First-principles data

According to r2SCAN, CaAu2Ge2 (space group I4/mmm, no. 139) has a bulk modulus B0 of 85 GPa.